{"compound": "amorphous InGaZnO4 (cooled at 270 K/ps)", "system": "O atom (bonded to 2 In and 1 Ga; to 3 In and 1 Ga without the defect; 3.62 Å from the defect) at an O vacancy (charge +2; the missing O was bonded to 1 In, 1 Ga and 1 Zn; nearest metals Zn at 2.1 Å, In at 2.5 Å, Ga at 3.0 Å, Ga at 3.1 Å and Ga at 3.5 Å)", "method": "r²SCAN", "remark": "such values missed their lab check; a learned potential made the glass", "C_Q (e²qQ/h) of ¹⁷O [MHz]": 4.14, "asymmetry parameter of the nuclear quadrupole interaction": 0.32}